* Y$_{2}$SnSb [R-3m]: DFT-r2SCAN shear modulus 21 GPa, Young's modulus 56 GPa
* Ti2RuCu2 [I4/mmm]: DFT-r2SCAN shear modulus 81 GPa, Young's modulus 212 GPa
* IrPd$_{12}$Pt$_{3}$Sb$_{16}$ [P-3m1]: DFT-r2SCAN shear modulus 29 GPa, Young's modulus 82 GPa
* GaOsO$_{4}$ [C2/m]: DFT-r2SCAN shear modulus 82 GPa, Young's modulus 216 GPa